Relaxed structures from a DFT study of Ga on Si's site at the Si core of the basal 90° Shockley partial in SiC (P63mc)

They can include metastable forms and reference structures, such as a clean host or a free molecule. Learned potentials proposed many of the starting structures, and made any amorphous part.

The defect in the dipole's cell (C448GaSi447, charge +2, net moment 1 μB), relaxed in r2SCAN:
896
Lattice="19.5304 -20.1947 -1.4829 17.7455 20.1947 1.5496 0 0 12.3107" pbc="T T T"
C 7.009 -2.976 -0.085
Si 5.33 -2.252 -0.102
C 19.092 -17.97 -0.025
Si 20.896 -17.346 -0.029
C 20.978 -15.452 -0.007
C 15.685 -15.422 -0.003
Si 17.462 -14.798 -0.001
Si 22.774 -14.83 -0.002
C 17.497 -12.906 0.017
C 22.812 -12.924 0.022
Si 15.737 -12.269 0.02
Si 21.04 -12.288 0.022
Si 26.387 -12.322 0.044
C 10.428 -10.407 0.026
C 15.736 -10.392 0.035
C 21.051 -10.392 0.039
C 26.398 -10.403 0.049
Si 13.964 -9.772 0.036
Si 19.272 -9.76 0.04
Si 24.618 -9.756 0.046
C 8.647 -7.945 0.005
C 29.972 -7.835 0.05
Si 10.42 -7.35 0.038
C 31.809 -5.326 0.027
Si 6.933 -4.848 -0.033
Si 28.188 -4.611 0.042
C 33.721 -2.811 0.001
C 28.191 -2.644 0.022
Si 31.952 -2.165 -0.007
C 13.942 -7.895 0.052
C 19.251 -7.863 0.058
C 24.615 -7.836 0.058
Si 15.697 -7.255 0.059
Si 21.023 -7.234 0.061
Si 26.399 -7.195 0.06
C 10.412 -5.503 0.061
C 15.647 -5.372 0.082
C 20.973 -5.339 0.078
C 26.387 -5.268 0.07
Si 12.139 -4.814 0.083
Si 17.394 -4.727 0.084
Si 22.74 -4.7 0.081
C 12.085 -2.931 0.129
C 17.284 -2.834 0.104
C 22.633 -2.8 0.103
Si 15.484 -2.218 0.118
Si 20.799 -2.192 0.102
Si 26.296 -2.122 0.104
C 15.263 -0.333 0.145
C 20.596 -0.305 0.117
Si 18.777 0.325 0.116
Si 24.072 0.408 0.141
Si 10.32 -2.405 0.155
C 26.088 -0.209 0.216
Si 13.431 0.279 0.193
C 9.897 -0.572 0.452
C 8.308 -0.557 1.1
C 4.432 -2.874 1.449
Si 7.889 -2.389 1.441
C 2.923 -0.318 1.417
Si 4.755 0.292 1.368
C 4.933 2.183 1.432
Si 6.776 2.765 1.438
Si 18.243 -17.33 1.519
C 23.653 -15.473 1.533
C 18.323 -15.44 1.535
Si 14.835 -14.767 1.539
Si 20.109 -14.812 1.536
Si 7.765 -7.343 1.538
C 7.778 -5.49 1.521
C 31.009 -2.789 1.547
Si 2.708 -2.213 1.454
Si 34.659 -2.19 1.536
Si 29.232 -2.094 1.542
C 29.696 -0.27 1.497
C 34.852 -0.292 1.509
Si 36.672 0.334 1.512
Si 31.438 0.375 1.5
C 31.58 2.271 1.526
Si 33.359 2.887 1.53
C 6.818 4.674 1.494
C 12.207 9.773 1.549
Si 10.43 10.427 1.542
Si 15.775 10.405 1.55
C 15.798 12.309 1.531
C 21.098 12.286 1.534
Si 17.583 12.931 1.528
Si 22.869 12.892 1.535
Si 12.241 12.963 1.527
C 17.64 14.825 1.509
C 22.906 14.767 1.512
Si 14.095 15.479 1.507
Si 19.432 15.453 1.503
C 19.546 17.351 1.473
Si 17.803 17.995 1.477
C 14.856 -12.888 1.556
C 20.148 -12.913 1.557
C 25.486 -12.949 1.576
Si 13.093 -12.26 1.558
Si 18.383 -12.281 1.559
Si 23.711 -12.3 1.566
C 13.088 -10.398 1.572
C 18.388 -10.392 1.576
C 23.724 -10.393 1.581
Si 11.313 -9.796 1.568
Si 16.614 -9.761 1.578
Si 21.942 -9.758 1.581
Si 27.291 -9.759 1.591
C 11.302 -7.939 1.577
C 16.589 -7.872 1.596
C 21.929 -7.851 1.597
C 27.296 -7.828 1.596
Si 13.054 -7.292 1.593
Si 18.353 -7.242 1.599
Si 23.708 -7.217 1.6
Si 29.081 -7.191 1.59
C 13.02 -5.42 1.618
C 18.299 -5.353 1.619
C 23.671 -5.311 1.614
C 29.097 -5.256 1.581
Si 9.541 -4.913 1.602
Si 14.753 -4.749 1.625
Si 20.056 -4.716 1.621
Si 25.452 -4.659 1.614
Si 30.931 -4.685 1.569
C 19.944 -2.82 1.639
C 25.376 -2.741 1.632
Si 18.13 -2.202 1.644
Si 23.51 -2.171 1.637
Si 21.439 0.345 1.647
C 10.511 2.084 1.647
C 15.945 2.202 1.643
C 21.263 2.231 1.628
C 26.437 2.405 1.635
Si 12.305 2.768 1.644
Si 17.704 2.839 1.63
Si 22.99 2.89 1.631
Si 28.166 3.069 1.56
C 12.238 4.67 1.601
C 17.619 4.726 1.604
C 22.928 4.765 1.599
C 28.174 4.902 1.565
Si 8.626 5.282 1.56
Si 14.021 5.329 1.599
Si 19.379 5.369 1.599
Si 24.666 5.441 1.59
Si 29.949 5.472 1.555
C 8.635 7.214 1.553
C 13.993 7.237 1.575
C 19.341 7.259 1.578
C 24.646 7.305 1.575
C 29.954 7.333 1.567
Si 12.204 7.858 1.567
Si 17.558 7.88 1.574
Si 22.868 7.902 1.575
Si 28.18 7.936 1.569
C 17.55 9.771 1.555
C 22.856 9.77 1.56
Si 21.087 10.401 1.554
Si 26.396 10.39 1.566
C 9.557 -3.084 1.666
C 14.655 -2.857 1.655
Si 12.869 -2.258 1.678
C 17.933 -0.316 1.656
C 23.287 -0.281 1.665
Si 16.112 0.31 1.674
C 12.581 -0.376 1.759
Si 10.706 0.186 1.891
Si 26.681 0.578 1.87
Si 7.49 0.207 2.748
C 5.615 -0.359 2.878
Si 28.847 0.566 2.865
Si 20.899 -17.345 3.049
Si 6.933 -4.848 3.045
C 7.008 -2.976 2.993
Si 5.33 -2.252 2.976
C 32.237 -0.272 3.044
Si 2.067 0.321 2.965
C 7.683 2.104 2.967
C 2.233 2.212 2.987
Si 4.052 2.825 2.979
Si 5.928 5.328 3.034
C 14.971 14.839 3.049
C 20.286 14.809 3.046
Si 22.067 15.425 3.042
Si 16.775 15.464 3.044
C 16.884 17.364 3.021
C 19.096 -17.97 3.055
C 20.979 -15.452 3.071
C 15.684 -15.422 3.075
Si 17.463 -14.798 3.077
Si 22.774 -14.829 3.076
C 17.497 -12.906 3.095
C 22.812 -12.924 3.1
Si 15.737 -12.27 3.097
Si 21.041 -12.288 3.099
Si 26.387 -12.322 3.122
C 10.429 -10.406 3.105
C 15.735 -10.393 3.113
C 21.051 -10.392 3.116
C 26.398 -10.403 3.127
Si 13.964 -9.771 3.114
Si 19.272 -9.76 3.118
Si 24.618 -9.756 3.123
C 8.647 -7.945 3.083
C 13.942 -7.895 3.13
C 19.252 -7.862 3.135
C 24.615 -7.836 3.136
C 29.974 -7.836 3.129
Si 10.42 -7.349 3.116
Si 15.697 -7.255 3.137
Si 21.023 -7.233 3.138
Si 26.398 -7.193 3.137
C 10.412 -5.503 3.139
C 26.383 -5.265 3.147
C 31.812 -5.327 3.113
Si 28.18 -4.603 3.116
C 33.731 -2.816 3.085
C 28.17 -2.625 3.091
Si 31.968 -2.167 3.076
Si 34.04 0.351 3.06
C 34.198 2.24 3.068
C 29.014 2.409 3.066
Si 9.545 2.69 3.138
Si 30.773 2.96 3.065
C 9.527 4.623 3.117
C 14.938 4.709 3.143
C 20.281 4.738 3.14
C 25.547 4.842 3.134
C 30.812 4.826 3.086
Si 11.32 5.292 3.13
Si 16.71 5.354 3.138
Si 22.029 5.39 3.136
Si 27.298 5.492 3.105
C 11.311 7.216 3.108
C 16.673 7.251 3.116
C 21.998 7.271 3.116
C 27.293 7.342 3.11
Si 9.53 7.857 3.093
Si 14.884 7.87 3.111
Si 20.218 7.888 3.114
Si 25.518 7.927 3.113
C 9.536 9.781 3.081
C 14.882 9.77 3.092
C 20.207 9.769 3.096
C 25.509 9.781 3.105
Si 13.105 10.41 3.086
Si 18.437 10.405 3.091
Si 23.735 10.394 3.097
C 13.125 12.324 3.07
C 18.456 12.3 3.071
C 23.738 12.264 3.079
Si 14.918 12.94 3.067
Si 20.232 12.921 3.068
C 15.647 -5.372 3.159
C 20.974 -5.338 3.155
Si 12.139 -4.814 3.161
Si 17.394 -4.727 3.161
Si 22.742 -4.698 3.158
C 12.085 -2.931 3.207
C 17.283 -2.834 3.182
C 22.639 -2.796 3.175
Si 10.32 -2.405 3.233
Si 15.484 -2.218 3.195
Si 20.803 -2.19 3.176
Si 26.241 -2.103 3.185
C 15.263 -0.333 3.222
C 20.609 -0.303 3.187
Si 18.782 0.325 3.188
Si 24.053 0.379 3.234
C 13.249 2.17 3.195
C 18.615 2.215 3.171
C 23.874 2.264 3.173
Si 15.022 2.818 3.177
Si 20.36 2.855 3.165
Si 25.566 2.991 3.158
C 25.853 -0.23 3.315
Si 13.43 0.279 3.271
C 9.897 -0.572 3.529
C 8.309 -0.557 4.178
Si 4.755 0.293 4.446
C 4.432 -2.873 4.527
Si 7.889 -2.389 4.519
Si 2.708 -2.213 4.532
C 2.921 -0.318 4.496
C 29.533 -0.194 4.461
C 4.933 2.183 4.51
Si 6.776 2.765 4.516
C 17.994 19.892 4.532
Si 18.243 -17.33 4.596
C 23.653 -15.473 4.611
C 18.323 -15.441 4.613
Si 14.834 -14.769 4.616
Si 20.109 -14.812 4.614
C 14.854 -12.891 4.633
C 20.148 -12.913 4.634
Si 13.092 -12.261 4.635
Si 18.383 -12.281 4.637
Si 23.711 -12.3 4.644
C 13.087 -10.4 4.649
Si 11.314 -9.796 4.646
Si 7.765 -7.344 4.615
C 7.778 -5.49 4.598
Si 30.921 -4.672 4.646
C 30.985 -2.758 4.621
Si 34.668 -2.19 4.616
Si 29.19 -2.082 4.602
C 34.877 -0.293 4.594
Si 36.682 0.334 4.594
Si 31.41 0.403 4.552
C 31.576 2.281 4.602
Si 33.363 2.89 4.608
Si 28.174 3.035 4.612
C 6.818 4.674 4.571
C 28.177 4.874 4.631
Si 8.626 5.282 4.637
Si 29.949 5.464 4.627
C 8.635 7.214 4.631
C 29.952 7.327 4.644
Si 12.204 7.858 4.645
Si 28.18 7.938 4.647
C 12.207 9.773 4.627
C 17.55 9.771 4.633
C 22.855 9.771 4.638
Si 10.43 10.426 4.62
Si 15.775 10.405 4.628
Si 21.086 10.402 4.632
Si 26.396 10.39 4.643
C 15.798 12.308 4.609
C 21.098 12.286 4.612
Si 17.583 12.931 4.606
Si 22.869 12.892 4.612
Si 12.243 12.962 4.609
C 17.64 14.825 4.586
C 22.906 14.767 4.589
Si 14.099 15.477 4.587
Si 19.432 15.453 4.58
C 19.547 17.35 4.55
Si 17.805 17.995 4.555
C 25.486 -12.95 4.653
C 18.388 -10.393 4.654
C 23.724 -10.393 4.658
Si 16.614 -9.761 4.656
Si 21.941 -9.758 4.659
Si 27.291 -9.759 4.668
C 11.302 -7.938 4.655
C 16.589 -7.872 4.673
C 21.928 -7.852 4.674
C 27.295 -7.827 4.673
Si 13.054 -7.291 4.67
Si 18.353 -7.242 4.677
Si 23.706 -7.218 4.677
Si 29.08 -7.189 4.666
C 13.02 -5.42 4.696
C 18.299 -5.353 4.696
C 23.668 -5.313 4.692
C 29.092 -5.25 4.656
Si 9.541 -4.913 4.679
Si 14.753 -4.749 4.703
Si 20.056 -4.716 4.697
Si 25.447 -4.661 4.694
C 9.557 -3.084 4.744
C 14.655 -2.857 4.733
C 19.944 -2.819 4.713
C 25.363 -2.75 4.722
Si 18.13 -2.202 4.72
Si 23.496 -2.166 4.722
C 17.935 -0.316 4.73
Si 16.112 0.31 4.749
Si 21.427 0.342 4.736
C 10.512 2.085 4.725
C 15.945 2.202 4.72
C 21.256 2.23 4.708
C 26.439 2.387 4.698
Si 12.306 2.768 4.722
Si 17.704 2.838 4.707
Si 22.983 2.888 4.704
C 12.239 4.67 4.679
C 17.619 4.726 4.681
C 22.923 4.766 4.678
Si 14.021 5.329 4.676
Si 19.379 5.368 4.675
Si 24.659 5.446 4.668
C 13.993 7.237 4.653
C 19.341 7.259 4.655
C 24.642 7.309 4.654
Si 17.558 7.88 4.652
Si 22.866 7.904 4.653
Si 12.869 -2.258 4.755
C 12.582 -0.376 4.837
C 23.243 -0.28 4.761
Si 26.558 0.56 4.859
Si 10.706 0.186 4.968
Si 7.49 0.207 5.825
C 5.615 -0.359 5.956
Si 2.067 0.321 6.046
Si 28.908 0.573 5.993
C 7.683 2.104 6.045
C 19.091 -17.97 6.133
Si 20.896 -17.346 6.128
C 20.978 -15.452 6.149
Si 6.933 -4.848 6.123
C 7.008 -2.976 6.071
Si 5.33 -2.252 6.053
Si 31.961 -2.161 6.149
C 32.218 -0.266 6.092
Si 34.032 0.352 6.122
C 2.233 2.212 6.067
C 34.196 2.24 6.144
C 28.994 2.399 6.147
Si 4.052 2.825 6.058
Si 30.773 2.958 6.147
Si 5.928 5.328 6.112
C 13.126 12.323 6.149
C 18.455 12.301 6.149
Si 14.92 12.939 6.146
Si 20.232 12.921 6.146
C 14.973 14.838 6.129
C 20.285 14.809 6.124
Si 22.067 15.425 6.12
Si 16.777 15.463 6.123
C 16.889 17.362 6.1
C 15.683 -15.423 6.152
Si 17.462 -14.798 6.154
Si 22.773 -14.83 6.153
C 17.496 -12.907 6.172
C 22.812 -12.924 6.178
Si 15.736 -12.271 6.175
Si 21.04 -12.288 6.177
Si 26.387 -12.322 6.199
C 10.428 -10.408 6.181
C 15.735 -10.393 6.191
C 21.051 -10.392 6.194
C 26.398 -10.403 6.204
Si 13.964 -9.772 6.191
Si 19.272 -9.76 6.196
Si 24.618 -9.756 6.201
C 8.647 -7.946 6.16
C 13.942 -7.896 6.207
C 19.251 -7.863 6.213
C 24.614 -7.836 6.213
C 29.973 -7.835 6.205
Si 10.42 -7.349 6.193
Si 15.697 -7.255 6.215
Si 21.022 -7.234 6.216
Si 26.398 -7.194 6.214
C 10.412 -5.503 6.217
C 15.647 -5.372 6.237
C 20.971 -5.339 6.233
C 26.384 -5.268 6.224
C 31.809 -5.321 6.186
Si 12.139 -4.814 6.238
Si 17.394 -4.726 6.239
Si 22.738 -4.701 6.235
Si 28.18 -4.605 6.192
C 33.725 -2.813 6.158
C 28.17 -2.625 6.166
C 18.611 2.215 6.249
C 23.874 2.267 6.246
Si 9.545 2.69 6.216
Si 20.356 2.856 6.242
Si 25.567 2.989 6.239
C 9.527 4.623 6.194
C 14.939 4.708 6.221
C 20.279 4.739 6.219
C 25.548 4.839 6.204
C 30.806 4.821 6.164
Si 11.32 5.292 6.208
Si 16.71 5.353 6.216
Si 22.027 5.39 6.213
Si 27.3 5.483 6.175
C 11.311 7.216 6.186
C 16.673 7.251 6.194
C 21.997 7.271 6.194
C 27.294 7.336 6.182
Si 9.53 7.857 6.171
Si 14.885 7.87 6.189
Si 20.218 7.888 6.192
Si 25.519 7.925 6.189
C 9.536 9.781 6.159
C 14.883 9.77 6.17
C 20.207 9.77 6.174
C 25.51 9.78 6.183
Si 13.105 10.409 6.164
Si 18.436 10.405 6.168
Si 23.736 10.394 6.175
C 23.738 12.264 6.156
C 12.085 -2.931 6.285
C 17.285 -2.833 6.259
C 22.627 -2.802 6.255
Si 10.32 -2.405 6.311
Si 15.485 -2.217 6.273
Si 20.796 -2.191 6.255
Si 26.25 -2.109 6.26
C 15.265 -0.333 6.299
C 20.588 -0.304 6.268
Si 13.431 0.279 6.348
Si 18.774 0.324 6.268
Si 24.054 0.387 6.302
C 13.25 2.17 6.273
Si 15.022 2.817 6.255
C 25.916 -0.223 6.395
C 9.897 -0.572 6.607
C 8.309 -0.557 7.255
C 29.622 -0.212 7.505
Si 4.756 0.292 7.524
C 4.432 -2.874 7.605
Si 7.889 -2.389 7.596
Si 2.709 -2.213 7.61
C 2.924 -0.318 7.574
Si 31.415 0.391 7.62
C 4.934 2.183 7.588
Si 6.776 2.765 7.594
C 6.818 4.673 7.649
C 19.547 17.35 7.63
Si 17.805 17.995 7.634
C 17.994 19.892 7.616
Si 18.237 -17.332 7.675
C 23.653 -15.473 7.688
C 18.32 -15.442 7.69
Si 14.832 -14.769 7.694
Si 20.107 -14.813 7.692
C 14.854 -12.891 7.711
C 20.148 -12.914 7.712
C 25.486 -12.95 7.731
Si 13.092 -12.262 7.713
Si 18.382 -12.281 7.714
Si 23.71 -12.301 7.722
C 13.087 -10.4 7.726
C 18.387 -10.393 7.731
C 23.723 -10.394 7.736
Si 11.313 -9.797 7.723
Si 16.614 -9.761 7.733
Si 21.941 -9.759 7.736
Si 27.29 -9.759 7.746
C 11.302 -7.939 7.733
Si 7.765 -7.344 7.693
Si 13.054 -7.292 7.748
Si 29.08 -7.191 7.743
C 7.778 -5.49 7.676
C 29.092 -5.253 7.731
Si 30.922 -4.676 7.723
C 30.989 -2.769 7.698
Si 34.658 -2.189 7.694
Si 29.204 -2.084 7.67
C 34.849 -0.291 7.673
Si 36.671 0.334 7.673
C 31.578 2.276 7.676
Si 33.359 2.888 7.684
Si 28.159 3.047 7.702
C 28.176 4.882 7.705
Si 8.626 5.282 7.715
Si 24.661 5.443 7.743
Si 29.948 5.466 7.706
C 8.635 7.214 7.709
C 13.993 7.237 7.731
C 19.341 7.259 7.734
C 24.644 7.306 7.731
C 29.952 7.328 7.721
Si 12.204 7.858 7.723
Si 17.558 7.88 7.73
Si 22.867 7.903 7.73
Si 28.18 7.935 7.722
C 12.207 9.773 7.705
C 17.55 9.771 7.711
C 22.856 9.77 7.716
Si 10.43 10.427 7.697
Si 15.776 10.405 7.706
Si 21.087 10.401 7.709
Si 26.396 10.39 7.721
C 15.798 12.308 7.688
C 21.098 12.286 7.689
Si 17.583 12.931 7.684
Si 22.869 12.892 7.69
Si 12.241 12.964 7.684
C 17.64 14.825 7.665
C 22.906 14.767 7.667
Si 14.097 15.479 7.663
Si 19.432 15.453 7.659
C 16.589 -7.872 7.751
C 21.927 -7.853 7.752
C 27.295 -7.828 7.751
Si 18.353 -7.242 7.755
Si 23.705 -7.22 7.755
C 13.02 -5.42 7.773
C 18.299 -5.353 7.774
C 23.666 -5.314 7.77
Si 9.541 -4.913 7.757
Si 14.754 -4.749 7.78
Si 20.056 -4.716 7.776
Si 25.444 -4.665 7.768
C 9.557 -3.084 7.821
C 14.656 -2.857 7.81
C 19.944 -2.82 7.795
C 25.355 -2.755 7.79
Si 12.869 -2.258 7.833
Si 18.13 -2.201 7.8
Si 23.491 -2.172 7.794
C 17.933 -0.315 7.812
C 23.237 -0.284 7.823
Si 16.111 0.31 7.829
Si 21.418 0.343 7.804
C 10.512 2.084 7.802
C 15.944 2.202 7.799
C 21.255 2.231 7.784
C 26.425 2.405 7.773
Si 12.306 2.767 7.799
Si 17.703 2.839 7.786
Si 22.982 2.89 7.779
C 12.239 4.67 7.756
C 17.618 4.726 7.759
C 22.924 4.766 7.754
Si 14.021 5.329 7.754
Si 19.378 5.368 7.754
C 12.582 -0.376 7.915
Si 10.706 0.186 8.046
Si 26.625 0.567 7.975
Si 7.491 0.207 8.903
C 5.616 -0.359 9.034
Si 28.794 0.562 8.953
C 7.009 -2.976 9.149
Si 5.33 -2.252 9.131
Si 2.066 0.321 9.121
C 7.684 2.104 9.123
C 2.233 2.212 9.143
Si 4.052 2.824 9.135
C 19.092 -17.971 9.209
Si 20.896 -17.346 9.204
C 20.978 -15.452 9.226
C 15.679 -15.423 9.231
Si 17.459 -14.799 9.232
Si 22.773 -14.83 9.231
C 17.496 -12.907 9.25
C 8.647 -7.946 9.238
Si 6.933 -4.848 9.2
C 33.717 -2.809 9.238
C 28.151 -2.637 9.227
Si 31.947 -2.164 9.232
C 32.176 -0.265 9.19
Si 34.013 0.353 9.213
C 34.186 2.24 9.225
C 29.002 2.396 9.209
Si 30.761 2.956 9.216
C 30.806 4.821 9.239
Si 5.928 5.328 9.189
Si 9.53 7.857 9.248
C 9.536 9.781 9.236
C 14.882 9.77 9.247
Si 13.104 10.41 9.241
Si 18.437 10.405 9.246
C 13.125 12.325 9.226
C 18.456 12.3 9.226
C 23.738 12.264 9.234
Si 14.919 12.941 9.223
Si 20.232 12.921 9.224
C 14.97 14.841 9.206
C 20.286 14.809 9.202
Si 22.068 15.425 9.197
Si 16.775 15.464 9.2
C 16.883 17.365 9.178
C 22.811 -12.924 9.255
Si 15.736 -12.27 9.252
Si 21.04 -12.288 9.255
Si 26.387 -12.322 9.277
C 10.428 -10.408 9.259
C 15.735 -10.393 9.268
C 21.051 -10.392 9.272
C 26.397 -10.403 9.282
Si 13.963 -9.772 9.268
Si 19.272 -9.76 9.274
Si 24.617 -9.757 9.279
C 13.942 -7.895 9.285
C 19.251 -7.862 9.291
C 24.613 -7.838 9.291
C 29.972 -7.835 9.283
Si 10.42 -7.35 9.271
Si 15.697 -7.255 9.292
Si 21.023 -7.234 9.294
Si 26.396 -7.196 9.292
C 10.412 -5.503 9.294
C 15.647 -5.372 9.315
C 20.973 -5.338 9.311
C 26.379 -5.27 9.301
C 31.807 -5.321 9.265
Si 12.139 -4.814 9.316
Si 17.394 -4.727 9.317
Si 22.741 -4.7 9.315
Si 28.173 -4.61 9.263
C 17.283 -2.833 9.338
C 22.636 -2.797 9.338
Si 20.8 -2.19 9.336
Si 26.228 -2.12 9.328
Si 18.777 0.325 9.348
C 18.613 2.215 9.328
C 23.87 2.266 9.324
Si 9.545 2.69 9.293
Si 15.022 2.818 9.333
Si 20.358 2.856 9.321
Si 25.563 2.993 9.294
C 9.528 4.623 9.272
C 14.938 4.709 9.299
C 20.28 4.738 9.297
C 25.547 4.84 9.286
Si 11.32 5.292 9.286
Si 16.71 5.354 9.294
Si 22.029 5.39 9.291
Si 27.3 5.486 9.252
C 11.31 7.216 9.264
C 16.673 7.251 9.272
C 21.998 7.271 9.272
C 27.294 7.337 9.259
Si 14.884 7.87 9.267
Si 20.218 7.888 9.269
Si 25.519 7.925 9.267
C 20.207 9.769 9.251
C 25.51 9.78 9.26
Si 23.736 10.393 9.252
C 12.085 -2.931 9.362
Si 10.32 -2.405 9.388
Si 15.484 -2.218 9.351
C 15.263 -0.333 9.378
C 20.601 -0.303 9.35
C 25.813 -0.243 9.433
Si 13.431 0.279 9.427
Si 24.013 0.381 9.37
C 13.249 2.17 9.351
C 9.898 -0.572 9.685
C 8.309 -0.557 10.333
C 29.393 -0.235 10.535
Si 4.755 0.292 10.601
C 4.432 -2.874 10.682
Si 7.889 -2.389 10.674
Si 2.708 -2.213 10.687
Si 29.162 -2.099 10.743
C 2.922 -0.318 10.651
C 34.859 -0.293 10.744
Si 36.673 0.334 10.746
Si 31.355 0.411 10.706
C 4.933 2.183 10.665
Si 6.776 2.765 10.671
C 6.818 4.673 10.727
C 17.64 14.825 10.742
C 22.906 14.767 10.745
Si 14.094 15.481 10.742
Si 19.432 15.453 10.736
C 19.546 17.351 10.706
Si 17.803 17.995 10.711
C 17.993 19.891 10.689
Si 18.238 -17.332 10.75
C 23.653 -15.473 10.766
C 18.321 -15.442 10.767
Si 14.834 -14.765 10.774
Si 20.107 -14.812 10.769
C 14.856 -12.888 10.789
C 20.148 -12.914 10.79
C 25.486 -12.95 10.809
Si 13.092 -12.261 10.79
Si 18.382 -12.281 10.792
Si 23.71 -12.301 10.799
C 13.087 -10.399 10.803
C 18.387 -10.393 10.809
C 23.724 -10.394 10.814
Si 11.313 -9.797 10.801
Si 16.614 -9.761 10.811
Si 21.942 -9.759 10.814
Si 27.29 -9.76 10.824
C 11.302 -7.939 10.81
C 16.589 -7.872 10.828
C 21.929 -7.852 10.83
C 27.294 -7.829 10.828
Si 7.765 -7.344 10.771
Si 13.054 -7.292 10.825
Si 18.353 -7.242 10.832
Si 23.707 -7.219 10.833
Si 29.079 -7.19 10.82
C 7.778 -5.49 10.754
C 23.67 -5.312 10.849
C 29.089 -5.252 10.807
Si 9.541 -4.913 10.834
Si 30.916 -4.672 10.8
C 30.971 -2.756 10.775
Si 34.659 -2.189 10.77
C 31.553 2.284 10.761
C 26.444 2.371 10.839
Si 33.349 2.887 10.765
Si 28.184 3.032 10.772
C 12.238 4.67 10.834
C 17.619 4.726 10.837
C 22.926 4.767 10.834
C 28.171 4.874 10.777
Si 8.626 5.282 10.793
Si 14.021 5.329 10.832
Si 19.379 5.369 10.832
Si 24.663 5.444 10.823
Si 29.947 5.462 10.783
C 8.635 7.214 10.786
C 13.993 7.237 10.809
C 19.341 7.259 10.811
C 24.645 7.306 10.809
C 29.951 7.326 10.799
Si 12.204 7.858 10.8
Si 17.558 7.88 10.808
Si 22.868 7.902 10.808
Si 28.18 7.935 10.8
C 12.207 9.773 10.782
C 17.55 9.771 10.788
C 22.856 9.77 10.794
Si 10.43 10.426 10.775
Si 15.775 10.405 10.783
Si 21.087 10.401 10.787
Si 26.396 10.39 10.798
C 15.798 12.309 10.764
C 21.098 12.286 10.767
Si 17.583 12.932 10.762
Si 22.87 12.892 10.768
Si 12.241 12.965 10.763
C 13.02 -5.42 10.851
C 18.299 -5.353 10.852
Si 14.753 -4.749 10.858
Si 20.056 -4.716 10.854
Si 25.45 -4.663 10.852
C 9.557 -3.084 10.899
C 14.655 -2.857 10.888
C 19.944 -2.82 10.872
C 25.372 -2.747 10.883
Si 12.869 -2.258 10.911
Si 18.13 -2.202 10.877
Si 23.501 -2.169 10.882
C 17.934 -0.316 10.89
C 23.253 -0.277 10.922
Si 16.112 0.31 10.907
Si 21.426 0.343 10.896
Si 26.446 0.566 10.925
C 10.512 2.085 10.88
C 15.945 2.202 10.876
C 21.26 2.231 10.865
Si 12.305 2.768 10.877
Si 17.704 2.839 10.864
Si 22.985 2.893 10.857
C 12.582 -0.376 10.992
Si 10.706 0.186 11.124
Si 7.49 0.207 11.98
C 5.615 -0.359 12.111
C 32.19 -0.265 12.241
Si 2.066 0.321 12.199
Ga 28.979 0.566 12.243
C 7.683 2.104 12.2
C 2.233 2.212 12.221
Si 4.052 2.824 12.212
Si 34.016 0.352 12.272
C 34.19 2.239 12.297
C 28.977 2.486 12.323
Si 30.758 2.97 12.315
C 9.527 4.623 12.35
C 30.81 4.832 12.323
Si 5.928 5.328 12.267
Si 27.306 5.484 12.332
C 11.311 7.216 12.341
C 16.673 7.251 12.349
C 27.296 7.337 12.337
Si 9.53 7.857 12.326
Si 14.884 7.87 12.344
Si 20.218 7.888 12.347
Si 25.52 7.925 12.344
C 9.536 9.781 12.314
C 14.882 9.77 12.325
C 20.207 9.769 12.329
C 25.51 9.78 12.338
Si 13.105 10.409 12.319
Si 18.437 10.405 12.324
Si 23.736 10.393 12.33
C 13.126 12.323 12.303
C 18.456 12.3 12.304
C 23.738 12.263 12.312
Si 14.919 12.941 12.3
Si 20.232 12.921 12.302
C 14.971 14.841 12.282
C 20.286 14.809 12.279
Si 22.068 15.425 12.275
Si 16.775 15.464 12.277
C 16.884 17.364 12.254
C 13.249 2.17 12.428
C 18.614 2.215 12.405
C 23.885 2.274 12.4
Si 9.545 2.69 12.371
Si 15.022 2.818 12.411
Si 20.359 2.857 12.399
Si 25.584 2.984 12.407
C 14.938 4.709 12.377
C 20.28 4.739 12.375
C 25.556 4.832 12.358
Si 11.32 5.292 12.363
Si 16.71 5.354 12.371
Si 22.029 5.39 12.369
C 21.998 7.271 12.35
C 17.992 19.891 13.766
